Calculations on the point defect Sc_{Hf} in ferroelectric orthorhombic HfO2 (charge +1, spin 1, about C1 symmetry, nucleus: O with 1 Sc at 2.15 Å and 2 Hf at 2.23 to 2.25 Å, with the most spin, mean of 2 alike) with r2SCAN on HSE06 geometries (remark: a lower, rearranged state exists; the electron may be partly the host's own) yield a quadrupole coupling eQVzz/h of ¹⁷O of -11.7 MHz and a net spin on the atom (in its Voronoi cell) of 0.711 electrons.
With rev-vdW-DF2, we obtain for the band of the wag of CH2 bonded to C and Ir (mixed with the rock of CH3 bonded to C; one mode per cell) at the reacting site before the step ZnEt* → Zn* + Et* (earlier: ZnEt2 dissociates at its bond to Et) on pristine Ir(111) (supercell cross-section 1.0 nm²) (remark: not checked against measurements) an infrared intensity (per cell, field normal to the surface) of 8.3 km/mol.
With harmonic transition-state theory on r2SCAN+rVV10//rev-vdW-DF2, we obtain for the reaction Al(acac)(CH3)2* → Al(CH3)2* + acac* on Al/Cu-terminated η2-CuAl(001) (axes b < c < a) (acac: acetylacetonate) (remark: the same calculation in rev-vdW-DF2 missed its lab check on barriers; only an estimate, as no saddle converged) a log10 of the forward rate constant in s⁻¹ (200 °C) of -0.7, a log10 of the forward rate constant in s⁻¹ (300 °C) of 2.0, a log10 of the forward rate constant in s⁻¹ (400 °C) of 3.9, a log10 of the backward rate constant in s⁻¹ (300 °C, per site at unit coverages) of 8.1 and a log10 of the reaction probability per collision from the gas (300 °C) of 0.0.
Calculations on a free-standing (0001) film of 6 cation layers cut from hexagonal (P-3m1) La2O3 (indexed on a 3.9 × 3.9 × 6.1 Å cell, 2×2 cell, bare, doped with 1 Al for La per 53 Å² cell, dopants in the middle layers) with r2SCAN on r2SCAN+rVV10 geometries (remark: not checked against measurements) yield a solution energy (taking up corundum and giving off hexagonal La2O3) of 1.309 eV per Al and a magnitude of the change on doping in the vacuum-level step of 0.55 eV.